DFT results

formula & system & functional & remark & nuclear quadrupole coupling constant C_Q of ¹⁷O [MHz] & quadrupolar asymmetry \\
\hline
low-density a-InGaZnO$_{4}$ (ρ = 5.53 g/cm³) & O atom (bonded to 2 In and 1 Zn; 2.99 Å from the defect) at an O vacancy holding two H (charge 0; as two H on metals; the missing O was bonded to 1 In and 2 Ga; nearest metals Ga at 1.6 Å, In at 2.2 Å, Ga at 2.5 Å, Zn at 2.9 Å and Ga at 3.6 Å) & r2SCAN meta-GGA & such values missed their lab check; a learned potential made the glass & 5.82 & 0.30 \\